First-principles data

formula  system  method  remark  residual outward E_trans of escaped SiClO(OH) (est., E_recoil = 17.84 eV) [eV]
reconstructed OH-terminated amorphous SiO2 surface with 1.4 HCl/nm² added  recoil ejection of SiCl(OH) from the surface, SiCl(OH) with 2 Si-O bonds to the surface given a translational kick straight out along the normal, its Si starting 2.65 Å under the highest atom, in a 1.45 nm² cell at 0 K  r2SCAN molecular dynamics  not checked against measurements; may be off, as the trajectory didn't conserve energy well; a learned potential made the glass  0.14